r2SCAN ΔSCF on HSE06 geometries run on a-HfO₂ on a-In₂O₃, O atom (bonded to 1 H at 1.02 Å and 3 In at 2.17 to 2.26 Å; bonded to the added H; 3.4 Å into the amorphous In2O3 from the interface) at an O vacancy with added 2 H (charge +4; 5.2 Å into the amorphous In2O3 from the interface) in a stack (remark: atoms' shifts narrowly missed their lab check; one small model of the interface; includes a wider rearrangement of the stack; an unsure alignment; the passivant doesn't stay bonded at the defect) finished: O 1s core-electron binding energy shift (ΔCEBE), zeroed at the interior average of the amorphous In₂O₃ film without the defect = 1.36 eV
RPBE ΔSCF on r2SCAN+rVV10 geometries run on pristine Ir(111), O atom (in Cl2MoO; bonded to Mo, and to Ir of the surface) of the adsorbed product of the step MoO2Cl2 → MoOCl2* + O*, adsorption density 0.98 nm⁻² (remark: not checked against measurements; the product may have lower forms) finished: BE(O 1s) + Φ(adsorbate-free surface) − BE(O 1s, O bonded to Mo in MoO₂Cl₂ gas) = -2.55 eV